Computed values

- HfN (space group No. 225), vacancy-assisted Au migration, on the N sublattice, in a pair with one N vacancy: r2SCAN (remark: not checked against measurements; activation energies built on it missed their lab check) migration energy for three-dimensional diffusion 3.46 eV, maximum saddle-point energy of the dopant-moving jumps, with the lowest dopant–vacancy pair as zero 3.46 eV
- CaSi2 (space group R-3m), Si on Ca's site paired with one Ca vacancy: PBEsol (remark: the same calculation in r2SCAN missed its lab check on diffusion in compounds; a lower path may exist) migration barrier in the basal plane 0.84 eV, basal-plane diffusion activation energy Q, E_f + Em, stoichiometric composition at 300 °C 2.99 eV, diffusion barrier within the basal plane with the lowest metastable state along the pathway as the energy zero 0.82 eV
- V2N (space group No. 162), Co hopping between interstitial positions: optB86b-vdW on r²SCAN geometries (remark: not checked against measurements) barrier to migration parallel to the (001) plane 1.71 eV, migration energy for three-dimensional diffusion 2.10 eV, solution energy at the highest saddle point, relative to bulk Co 4.88 eV
- wurtzite AlN, Ni hopping between interstitial positions, path: the lowest for long-range travel within one plane, charge +2: HSE06 (remark: not checked against measurements) diffusion energy barrier 1.99 eV, ΔVm (> 0 if the migration barrier rises under compression) 5.5 Å^3
- ZrC (space group No. 225), vacancy-assisted Cu migration, on the C sublattice, in a pair with one C vacancy: r2SCAN (remark: not checked against measurements; activation energies built on it missed their lab check) migration energy for three-dimensional diffusion 3.04 eV, maximum saddle-point energy of the dopant-moving jumps, with the lowest dopant–vacancy pair as zero 1.37 eV
- iridium adatom on the (100) face of fcc iridium, larger supercell (175 sites), unreconstructed surface: RPBE (remark: the same calculation in r2SCAN missed its lab check) migration energy Em 0.48 eV
- TaC (space group No. 225), vacancy-assisted Pt migration, on the C sublattice, in a pair with one C vacancy: optB86b-vdW on r²SCAN geometries (remark: not checked against measurements; activation energies built on it missed their lab check) migration energy for three-dimensional diffusion 3.37 eV, maximum saddle-point energy of the dopant-moving jumps, with the lowest dopant–vacancy pair as zero 2.90 eV
- diffusion of the Ni vacancy along the coincidence interface of NiAl(110) with Ta-terminated WC-type TaN(0001), coincidence-site match of 13:20 surface cells, θ = 16.1°, TaN strain 1.5%, -0.6%: RPBE (remark: the same calculation in r2SCAN missed its lab check; an idealized interface; may depend on the cell's width) [001] migration barrier 2.10 eV, [1-10] migration barrier 2.10 eV, excess migration barrier over bulk for the easiest direction -0.28 eV, migration barrier in the easiest direction minus the bulk's, plus the segregation energy -0.67 eV
- 4H-SiC, Al hopping between interstitial positions, path: the lowest for long-range travel within one plane, charge +3: HSE06 (remark: not checked against measurements) diffusion energy barrier 2.48 eV, ΔVm (> 0 if the migration barrier rises under compression) 1.4 Å^3, slope of migration energy vs. tensile biaxial strain in the (001) plane 74 meV/%, lowest (signed) strain coefficient of the migration energy among orientations, under uniaxial tension along [100] -1 meV/%, largest (most positive) strain coefficient of the migration energy among orientations, under uniaxial tension along [100] 64 meV/%
- Cu (space group Fm-3m), Cr migration by the vacancy mechanism, path: the lowest for long-range travel, on Cu's site, paired with a vacancy of Cu: RPBE diffusion energy barrier 0.62 eV
- Cu3Al (space group No. 59), V_Cu, in the setting with a < b: RPBE (remark: the same calculation in r2SCAN missed its lab check on diffusion in compounds) Em (∥ a) 0.74 eV, activation energy for diffusion along a (formation + migration), stoichiometric crystal at 300 °C 1.62 eV, b-axis migration barrier 0.71 eV, Qb (formation plus migration), stoichiometric composition at 300 °C 1.59 eV, migration barrier along the b axis relative to the lowest metastable state on the path 0.68 eV, migration barrier along c 0.75 eV
- WC (space group No. 187), vacancy-assisted Ni migration, on the W sublattice, in a pair with one W vacancy: optB86b-vdW on r²SCAN geometries (remark: not checked against measurements; activation energies built on it missed their lab check) barrier to migration parallel to the (001) plane 3.43 eV, upper bound on the barrier to 3D long-range migration, Em 4.15 eV, maximum saddle-point energy of the dopant-moving jumps, with the lowest dopant–vacancy pair as zero 2.13 eV